Computed values

r2SCAN+D3(BJ) gives the point defect Ti(Nb) in PdNb2S6 (space group C2/m, monoclinic) (substituted fraction x = 1/6) a ΔE_sub of -0.11 eV.
DFT (PBEsol) predicts that Ta2Nb2CrN5 (space group I4mm, tetragonal) (remark: not the ground state) has a total magnetic moment per atom of 0.26 Bohr magnetons per atom.
EV93 gives the point defect F(O) (4-fold site) in Na4MoN2O2 (space group P-1, triclinic) (substituted fraction x = 1/8) a M_tot per cell of 1.001 μB and a maximum local spin moment of 0.523 μB.
DFT (PBEsol) predicts that La2RuSi (11-20) (space group R3m, rhombohedral) (6.3 Å thick film) has a workfunction of 3.09 eV.
hybrid DFT (HSE06) predicts that the point defect V(S) (q = 0) (site 2 of 6) in Cd6HgS6Se (space group R3m, rhombohedral) (simulation box of 42 atoms) has a theoretical maximum bandgap in the neighbourhood of the Fermi energy of 1.415 eV and a theoretical energy separation between the highest filled and lowest empty states of 1.415 eV.
rev-vdW-DF2 gives the point defect Se(i) (q = 0) in ZrSn2Se6 (space group P-3m1, trigonal) (simulation box of 36 atoms) a theoretical energy separation between the highest filled and lowest empty states of 0.000 eV.
DFT (r2SCAN) predicts that SrCa4Bi2O2 (space group Pmm2, orthorhombic) has an average volume per atom of 25.2 Å³/atom.
hybrid DFT (HSE06) gives ScInSe2 (11-20) (space group R3m, rhombohedral) (3.8 Å thick film) a surface energy per unit area of 0.33 J/m2.
WC predicts that PdCuGa (space group I4mm, tetragonal) has a ΔH_f of -0.33 eV per atom.
rVV10 predicts that a neutral Pb-on-Br antisite in Pb2GeBr6 (space group P-31m) (27-atom cell, from the pure elements) (remark: doubtful) has a ΔE_f of 2.84 eV.
hybrid DFT (HSE06) gives the point defect Zr(Ti) (12-fold site) in Ti4Ga2AlGe5 (space group C2, monoclinic) (substituted fraction x = 1/16) a ΔE_sub of -0.61 eV.
DFT (r2SCAN) predicts that Ni substituting for Au (next to 11 Au, 1 Pt and 1 Sr) in SrPtAu11 (space group P-1) (1 in 22) has an electronic DOS in a window of about ±0.4 eV centered on the Fermi energy of 0.369 states/eV per atom.